DFT results

Sr$_2$CuO$_4$ (strontium copper oxide) (No. 139), (001) surface, 12.1 Å film; DFT (PBE) (remark: doubtful); average DOS within approximately ±0.2 eV of the Fermi level: 0.335 states/eV per atom